{"formula": "K3Na2CuF9", "sg": "P21/m, #11", "xc": "r2SCAN", "volume per atom [Å³/atom]": 14.3}
{"formula": "HfPd6Ga", "sg": "P4/mmm, #123", "xc": "r2SCAN", "volume per atom [Å³/atom]": 15.3}
{"formula": "MgCd4O5", "sg": "I4/mmm", "xc": "r2SCAN", "volume per atom [Å³/atom]": 12.4}
{"formula": "Y4Pd", "sg": "I-42d, #122", "xc": "r2SCAN", "volume per atom [Å³/atom]": 30.5}